Crystal & Case & Theory & Remark & Result \\
\hline
wurtzite ZnS with Ca on 25% of the cation sites & stress-free, one quasi-random Zn36Ca12S48 cell, single domain & DFT (PBEsol) & not checked against measurements; uncertain, as one strain is very soft & 33 component of the piezoelectric strain tensor d 17.1 pm/V; 31 component of the piezoelectric strain tensor d -9.1 pm/V; 15 component of the piezoelectric strain tensor d -12.9 pm/V \\
Pca2₁ Hf$_{0.5}$Zr$_{0.5}$O$_2$ with Sr on 3.12% and Ta on 6.25% of the cation sites & stress-free, one Zr$_{15}$Hf$_{14}$Ta$_2$SrO$_{64}$ SQS, monodomain, 1 = long axis, 3 = polarization direction with fluorite as the nonpolar reference & hybrid DFT (HSE06) & not checked against measurements & 33 component of the piezoelectric strain tensor d -1.6 pm/V; 31 component of the piezoelectric strain tensor d -5.1 pm/V; 32 component of the piezoelectric strain tensor d -1.9 pm/V; 15 component of the piezoelectric strain tensor d -3.6 pm/V; 24 component of the piezoelectric strain tensor d 7.3 pm/V; d33,f piezo coefficient of a clamped thin film (c-axis direction) -3.49 pm/V \\